Calculated properties

ωB97M-V//r2SCAN+rVV10 with a CCSD(T) cluster correction gives the etch step (*O)2SiF2 + HF(g) → (*O)SiF3 + *OH (HF breaking the Si-O back bond; once the site has reacted with 1 HF) on amorphous SiO2 with 4.1 OH per nm² (at a site where one Si atom starts bonded to F at 1.57, F at 1.58, O at 1.59, O at 1.61 Å, 1.45 nm² cell) (remark: r2SCAN+rVV10 missed its lab check on barriers; one patch of a glass that a learned potential made; one site of one small amorphous model; the surface is metastable, as it has a lower form) an activation barrier (from the adsorbed state) of 1.53 eV, a transition-state energy (relative to the separated reactants) of 0.94 eV and a reverse barrier of 1.54 eV. RPBE//r2SCAN+rVV10 predicts that the reaction SiHCl3(g) → SiHCl2* + Cl* (dissociative adsorption; the two halves go to the two atoms of one dimer) at whichever two nearby dimer atoms give the lowest path (bare Si and bare Si) on clean Si(001)-2×1 at an in-plane strain of +3.0% (surface cell area 2.51 nm²) (remark: r2SCAN+rVV10 missed its lab check on barriers; a barrierless path may exist) has an activation barrier (from the adsorbed state) of 0.17 eV, a transition-state energy (relative to the separated reactants) of 0.33 eV, a reverse barrier of 1.93 eV and an overall barrier (largest rise from any state to a later one) of 0.33 eV.